First-principles data

According to AM05, Ag4PdSn in No. 5 (remark: doubtful: it includes the strain energy of another functional's geometry) has an excess enthalpy over a mechanical mixture of R32 Pd5Sn and R32 Ag5Sn of -15.02 meV atom⁻¹.